Calculated properties

CsRb2AsO4 (I-42m) | r2SCAN | electron effective mass: 0.42 m₀
As3Ba5 (P63/mcm) | MACE-MPA-0 (machine-learned potential) | volume: 38.1 Å^3/atom
L12 AgCu3 (Pm-3m) | SevenNet-l3i5 (machine-learned potential) | bulk modulus B: 128 GPa
GeO3Sn (P21/c) | HSE06 | calculated direct gap Eg,dir: 2.914 eV
HfPtCuIn (F-43m) | r2SCAN | bulk modulus B: 165 GPa
GaInY (P-62m) | HSE06 | DOS within ~0.2 eV of EF: 0.476 states/eV per atom
Cu4Ni3Ru (P-4m2) | PET-OMat-S (machine-learned potential) | bulk modulus B: 174 GPa
F6KNRb2 (Fm-3m) | r2SCAN | electron effective mass: 1.98 m₀
InGaSSe, sheet, -0.75% biaxial strain in its plane | PBEsol | electron effective mass: 0.30 m₀
AlGa2In3P6 (Pm) | PBEsol | lowest zone-center optical phonon frequency (negative if imaginary): 53.68 cm^-1
titanium(III) oxide (Ti2O3) (Ia-3), in the Mn2O3 lattice | PBEsol | DOS within ~0.4 eV of EF: 0.714 states/eV per atom | spin polarization P close to the Fermi level: 40.74 % | VRH shear modulus G: 60.85 GPa | E_VRH: 167.0 GPa | c11: 294.3 GPa | c12: 180.0 GPa; vs experiment: unstrained Ti2O3 (R-3c): shear modulus = 94.5 GPa
V2IrRh (Cmmm), +1.8% shear strain between [100] and [001] | HISS | calculated bandgap: 0.00 eV
As2Ga3InSb2 (Pmm2) | PET-OMat-S (machine-learned potential) | VRH shear modulus G: 28.50 GPa | E_VRH: 71.26 GPa | ν (Hill average): 0.250 | calculated Vickers hardness (empirical relation): 4.304 GPa | polycrystalline longitudinal sound velocity: 4.035 km s⁻¹ | shear sound speed (polycrystalline): 2.329 km s⁻¹
GaMgN3Si (Cc), +2% (001) biaxial strain | SevenNet-l3i5 (machine-learned potential) | total energy per atom referenced to zero strain: 9.926 meV/atom | average in-plane stress (σxx + σyy)/2 (tensile > 0): 6.891 GPa
In3O6Sc (R-3), [11-20]–[0001] shear strain: +1.8% | TASK | calculated direct gap Eg,dir: 3.682 eV
As2BiLi12P (Imm2), -2.4% [010] uniaxial strain | AK13 (remark: doubtful) | hole effective mass mh* harmonically averaged over directions: 0.527 m₀
Al2Ir3Ta (P4/mmm), under 5 GPa | PBEsol | DOS within ~0.2 eV of EF: 0.259 states/eV per atom
PtCo4Ni3 (Pmm2) | r2SCAN | total magnetic moment per atom: 1.25 μB/atom
alpha-vanadium pentoxide | MS-PBEl | electron effective mass: 2.80 m₀
Ta2SiGe (Pmmm) | PBEsol | volume: 15.9 Å^3/atom
Ag3BiO4 (I-42m) | LDA | calculated bandgap: 0.00 eV
Au4In3Sb3 (P3m1), +1% (0001) biaxial strain | OFR2 | DOS within ~0.2 eV of EF: 0.375 states/eV per atom
Cd3Ni (Pm-3m) | PBEsol | c44: 46.74 GPa | ν (Hill average): 0.359 | polycrystalline longitudinal sound velocity: 3.823 km s⁻¹ | shear sound speed (polycrystalline): 1.792 km s⁻¹ | elastic-constant Debye temperature TD: 232.9 K
La2C2As4ClF (Pm) | HSE06 | calculated bandgap: 0.73 eV